Computed values

Task: estimate the HSE06 hybrid DFT result for vacancy-assisted diffusion of substitutional F on O sites in cubic Y$_2$O$_3$ (path: the lowest for long-range travel, charge +3) (remark: the pair may not be bound; a rival form or path lies close; not checked against measurements).
Answer: lowest eigenvalue of the saddle-point elastic dipole tensor relative to the orientation-averaged ground state (positive for lattice expansion) -1.5 eV, intermediate principal value of the saddle-point elastic dipole tensor relative to the orientation-averaged ground state (positive = expansive) 3.9 eV and ΔP$_{max}$, largest principal elastic dipole of the transition state after subtracting the orientation-averaged ground-state dipole (positive for dilatation of the crystal) 7.0 eV

Task: estimate the r2SCAN meta-GGA result for F migration by the vacancy mechanism in ZrSiO4 in I41/amd (path: the lowest for long-range travel, on O's site, paired with a vacancy of O, charge +1) (remark: a rival form or path lies close; not checked against measurements).
Answer: lowest eigenvalue of the saddle-point elastic dipole tensor relative to the orientation-averaged ground state (positive for lattice expansion) -4.8 eV, intermediate principal value of the saddle-point elastic dipole tensor relative to the orientation-averaged ground state (positive = expansive) 0.8 eV and ΔP$_{max}$, largest principal elastic dipole of the transition state after subtracting the orientation-averaged ground-state dipole (positive for dilatation of the crystal) 9.6 eV

Q: What does HSE06 hybrid DFT give for interstitial He diffusion in c-BAs (path: the lowest for long-range travel, charge 0) (remark: not checked against measurements)?
A: The lowest eigenvalue of the saddle-point elastic dipole tensor relative to the orientation-averaged ground state (positive for lattice expansion) is -4.6 eV, the intermediate principal value of the saddle-point elastic dipole tensor relative to the orientation-averaged ground state (positive = expansive) is 5.3 eV and the ΔP$_{max}$, largest principal elastic dipole of the transition state after subtracting the orientation-averaged ground-state dipole (positive for dilatation of the crystal) is 5.3 eV.

Task: estimate the r2SCAN meta-GGA result for interstitial Ag diffusion in rhombohedral LaAlO$_3$ (path: the lowest for long-range travel, charge +1) (remark: rough, as the host's stress is far from linear; a rival form or path lies close; not checked against measurements).
Answer: lowest eigenvalue of the saddle-point elastic dipole tensor relative to the orientation-averaged ground state (positive for lattice expansion) -4.6 eV, intermediate principal value of the saddle-point elastic dipole tensor relative to the orientation-averaged ground state (positive = expansive) 9.4 eV and ΔP$_{max}$, largest principal elastic dipole of the transition state after subtracting the orientation-averaged ground-state dipole (positive for dilatation of the crystal) 14.9 eV

Task: estimate the r2SCAN meta-GGA result for interstitial Ag diffusion in zinc-blende GaP (path: the lowest for long-range travel, charge +1) (remark: a rival form or path lies close; not checked against measurements).
Answer: lowest eigenvalue of the saddle-point elastic dipole tensor relative to the orientation-averaged ground state (positive for lattice expansion) -1.7 eV, intermediate principal value of the saddle-point elastic dipole tensor relative to the orientation-averaged ground state (positive = expansive) 3.4 eV and ΔP$_{max}$, largest principal elastic dipole of the transition state after subtracting the orientation-averaged ground-state dipole (positive for dilatation of the crystal) 3.4 eV

Q: What does HSE06 hybrid DFT give for interstitial Co diffusion in cassiterite (SnO$_2$) (path: the lowest for long-range travel along one line, charge +3) (remark: a change of spin could lower the barrier; the supercell may bias an open shell's anisotropy; not checked against measurements)?
A: The lowest eigenvalue of the saddle-point elastic dipole tensor relative to the orientation-averaged ground state (positive for lattice expansion) is 4.8 eV, the intermediate principal value of the saddle-point elastic dipole tensor relative to the orientation-averaged ground state (positive = expansive) is 5.9 eV and the ΔP$_{max}$, largest principal elastic dipole of the transition state after subtracting the orientation-averaged ground-state dipole (positive for dilatation of the crystal) is 5.9 eV.

Q: What does r2SCAN meta-GGA give for vacancy-assisted diffusion of substitutional Ag on Ta sites in Ta in Im$\bar{3}$m (path: the lowest for long-range travel) (remark: the same calculation in PBEsol missed its lab check)?
A: The lowest eigenvalue of the saddle-point elastic dipole tensor relative to the orientation-averaged ground state (positive for lattice expansion) is -1.4 eV, the intermediate principal value of the saddle-point elastic dipole tensor relative to the orientation-averaged ground state (positive = expansive) is 3.7 eV and the ΔP$_{max}$, largest principal elastic dipole of the transition state after subtracting the orientation-averaged ground-state dipole (positive for dilatation of the crystal) is 3.7 eV.

Q: What does r2SCAN meta-GGA give for Ti migration by the vacancy mechanism in BN in F-43m (path: the lowest for long-range travel, on B's site, paired with a vacancy of B, charge -2) (remark: not checked against measurements)?
A: The lowest eigenvalue of the saddle-point elastic dipole tensor relative to the orientation-averaged ground state (positive for lattice expansion) is -18.7 eV, the intermediate principal value of the saddle-point elastic dipole tensor relative to the orientation-averaged ground state (positive = expansive) is 3.6 eV and the ΔP$_{max}$, largest principal elastic dipole of the transition state after subtracting the orientation-averaged ground-state dipole (positive for dilatation of the crystal) is 22.9 eV.

Task: estimate the RPBE result for interstitial F diffusion in B1 TaC (path: the lowest for long-range travel) (remark: not checked against measurements).
Answer: lowest eigenvalue of the saddle-point elastic dipole tensor relative to the orientation-averaged ground state (positive for lattice expansion) 1.3 eV, intermediate principal value of the saddle-point elastic dipole tensor relative to the orientation-averaged ground state (positive = expansive) 1.3 eV and ΔP$_{max}$, largest principal elastic dipole of the transition state after subtracting the orientation-averaged ground-state dipole (positive for dilatation of the crystal) 1.9 eV

Q: What does DFT (PBEsol) give for interstitial Pd diffusion in rutile GeO$_2$ in P4$_2$/mnm (path: the lowest for long-range travel along one line, charge +2) (remark: not checked against measurements)?
A: The lowest eigenvalue of the saddle-point elastic dipole tensor relative to the orientation-averaged ground state (positive for lattice expansion) is -2.9 eV, the intermediate principal value of the saddle-point elastic dipole tensor relative to the orientation-averaged ground state (positive = expansive) is 0.4 eV and the ΔP$_{max}$, largest principal elastic dipole of the transition state after subtracting the orientation-averaged ground-state dipole (positive for dilatation of the crystal) is 0.4 eV.

Q: What does r2SCAN meta-GGA give for interstitial vanadium diffusion in zinc-blende GaAs in F$\bar{4}$3m (path: the lowest for long-range travel, charge +2) (remark: this method missed its lab check)?
A: The lowest eigenvalue of the saddle-point elastic dipole tensor relative to the orientation-averaged ground state (positive for lattice expansion) is 2.4 eV, the intermediate principal value of the saddle-point elastic dipole tensor relative to the orientation-averaged ground state (positive = expansive) is 5.4 eV and the ΔP$_{max}$, largest principal elastic dipole of the transition state after subtracting the orientation-averaged ground-state dipole (positive for dilatation of the crystal) is 6.4 eV.

Q: What does DFT (PBEsol) give for interstitial Ni diffusion in theta-Al$_2$O$_3$ in C2/m (path: the lowest for long-range travel along one line, charge 0) (remark: not checked against measurements)?
A: The lowest eigenvalue of the saddle-point elastic dipole tensor relative to the orientation-averaged ground state (positive for lattice expansion) is -3.5 eV, the intermediate principal value of the saddle-point elastic dipole tensor relative to the orientation-averaged ground state (positive = expansive) is -1.0 eV and the ΔP$_{max}$, largest principal elastic dipole of the transition state after subtracting the orientation-averaged ground-state dipole (positive for dilatation of the crystal) is 1.8 eV.

Task: estimate the DFT (PBEsol) result for vacancy-assisted diffusion of substitutional C on O sites in wurtzite BeO in P6$_3$mc (path: the lowest for long-range travel within one plane, charge -2) (remark: a rival form or path lies close; not checked against measurements).
Answer: lowest eigenvalue of the saddle-point elastic dipole tensor relative to the orientation-averaged ground state (positive for lattice expansion) 0.2 eV, intermediate principal value of the saddle-point elastic dipole tensor relative to the orientation-averaged ground state (positive = expansive) 9.0 eV and ΔP$_{max}$, largest principal elastic dipole of the transition state after subtracting the orientation-averaged ground-state dipole (positive for dilatation of the crystal) 16.2 eV

Task: estimate the r2SCAN meta-GGA result for interstitial S diffusion in cubic Sc$_2$O$_3$ in Ia$\bar{3}$ (path: the lowest for long-range travel, charge +2) (remark: a rival form or path lies close; not checked against measurements).
Answer: lowest eigenvalue of the saddle-point elastic dipole tensor relative to the orientation-averaged ground state (positive for lattice expansion) -10.0 eV, intermediate principal value of the saddle-point elastic dipole tensor relative to the orientation-averaged ground state (positive = expansive) -6.8 eV and ΔP$_{max}$, largest principal elastic dipole of the transition state after subtracting the orientation-averaged ground-state dipole (positive for dilatation of the crystal) 12.4 eV

Task: estimate the r2SCAN meta-GGA result for interstitial S diffusion in N2 O1 Si2 in Cmc2$_1$ (path: the lowest for long-range travel along one line, charge 0) (remark: a rival form or path lies close; not checked against measurements).
Answer: lowest eigenvalue of the saddle-point elastic dipole tensor relative to the orientation-averaged ground state (positive for lattice expansion) 1.7 eV, intermediate principal value of the saddle-point elastic dipole tensor relative to the orientation-averaged ground state (positive = expansive) 4.1 eV and ΔP$_{max}$, largest principal elastic dipole of the transition state after subtracting the orientation-averaged ground-state dipole (positive for dilatation of the crystal) 24.6 eV

Task: estimate the HSE06 hybrid DFT result for interstitial Au diffusion in anatase TiO$_2$ in I4$_1$/amd (path: the lowest for long-range travel, charge +1) (remark: not checked against measurements).
Answer: lowest eigenvalue of the saddle-point elastic dipole tensor relative to the orientation-averaged ground state (positive for lattice expansion) -6.3 eV, intermediate principal value of the saddle-point elastic dipole tensor relative to the orientation-averaged ground state (positive = expansive) 2.9 eV and ΔP$_{max}$, largest principal elastic dipole of the transition state after subtracting the orientation-averaged ground-state dipole (positive for dilatation of the crystal) 17.9 eV